Calculated properties

TM run on BF₆InSr (space group P1, #1) (remark: doubtful: it includes the strain energy of another functional's geometry) finished: enthalpy of formation = -2.91 eV/atom
GGA-PBEsol run on EuIn2Ir4Ge4 (space group I-42m) finished: enthalpy of formation = -0.51 eV/atom
PET-OMAD-S (machine-learned potential) run on WGe2 (space group Cmcm) finished: enthalpy of formation = 0.16 eV/atom
r²SCAN run on As₂CaCu₂F₂Pb (space group Imma, #74) finished: enthalpy of formation = -1.43 eV/atom
GGA-PBEsol run on RbKCdO2 (space group I4mm) finished: enthalpy of formation = -1.12 eV/atom
SOGGA run on Si₂Ta₂Zr (space group P4/mbm, #127) (remark: doubtful: it includes the strain energy of another functional's geometry) finished: enthalpy of formation = -0.76 eV/atom
MACE-MPA-0+D3(BJ) (machine-learned potential) run on Ca₃Ga₂P₄ (space group C2/c, #15) finished: enthalpy of formation = -0.93 eV/atom
r²SCAN run on CaNNiP (space group P4/nmm, #129) finished: enthalpy of formation = -1.10 eV/atom
r²SCAN run on HgK₂SnTe₄ (space group I-42m, #121) finished: enthalpy of formation = -0.69 eV/atom
SG4 run on CdRb₂Sn (space group Cmcm, #63) finished: enthalpy of formation = -0.16 eV/atom
HSE run on La4Ni6Pt2SiGe7 (space group I-42m) finished: enthalpy of formation = -0.84 eV/atom
PET-OMAD-S (machine-learned potential) run on Ba₂IrNZn (space group P4/mmm, #123) finished: enthalpy of formation = -0.39 eV/atom
r²SCAN+rVV10 run on PbMn2Br6 (space group C2/m), sheet, 1 layer (remark: doubtful: it includes the strain energy of another functional's geometry) finished: enthalpy of formation = -1.30 eV/atom
vdW-DF3-opt2 run on Br₂ClInSr (space group P2₁/m, #11) (remark: doubtful: it includes the strain energy of another functional's geometry) finished: enthalpy of formation = -1.88 eV/atom
r²SCAN+D3(BJ) run on CdO₃V (space group P-1, #2) (remark: doubtful) finished: enthalpy of formation = -2.05 eV/atom
HSE06+D3(BJ) run on Ni₃RhSe₈ (space group P-3m1, #164) (remark: doubtful: it includes the strain energy of another functional's geometry) finished: enthalpy of formation = -0.42 eV/atom
r²SCAN+D3(BJ) run on As₂CV₂ (space group R-3m, #166) finished: enthalpy of formation = -0.44 eV/atom
vdW-DF2 run on ordered InP₀.₅As₀.₂₅Sb₀.₂₅ (space group P3m1, #156) (remark: doubtful: it includes the strain energy of another functional's geometry) finished: enthalpy of formation = -0.09 eV/atom
r²SCAN run on Cs2CaCl2I2 (space group I4/mmm) finished: enthalpy of formation = -2.29 eV/atom
GGA-PBEsol run on Cr₇Ge₂MnSi₂W₄ (space group Fmm2, #42) finished: enthalpy of formation = -0.04 eV/atom
HSE run on CoPdZr₄ (space group P4/mcc, #124) (remark: doubtful: it includes the strain energy of another functional's geometry) finished: enthalpy of formation = -0.29 eV/atom
MACE-MPA-0 (machine-learned potential) run on Hf₆InPbZn₄ (space group I4/mmm, #139) finished: enthalpy of formation = -0.11 eV/atom
r²SCAN run on Ca₂O₈SnTi₂ (space group C2/m, #12) finished: enthalpy of formation = -3.08 eV/atom
MS2 run on ordered Mg₀.₇₅Hg₀.₂₅Te (space group P-43m, #215) (remark: doubtful: it includes the strain energy of another functional's geometry) finished: enthalpy of formation = -0.75 eV/atom